Q: What does DFT-r2SCAN give for LiTaTeO<sub>6</sub> in P2<sub>1</sub>, monoclinic?
A: The ρ<sub>calc</sub> is 6.70 g/cm³ and the cohesive energy per atom is 5.29 eV atom⁻¹.